Compound, Symmetry, Theory, Density of states within about 0.4 eV of the Fermi level [states/eV per atom]
Al5InN4As2, Cm, LDA, 0.042